{"compound": "AlCl2I* on Al-terminated D0₂₃ (tI16) ZrAl3(110)", "method": "rev-vdW-DF2", "minimum adsorbate–surface Al–Zr distance [angstrom]": 2.79, "nearest-neighbour distance from adsorbate Al to surface Al [angstrom]": 2.82, "minimum adsorbate–surface Cl–Al distance [angstrom]": 2.37, "minimum adsorbate–surface I–Al distance [angstrom]": 2.97, "longest intra-adsorbate Al-Cl bond length [angstrom]": 2.39, "aluminum–iodine bond length in the adsorbate [angstrom]": 2.69}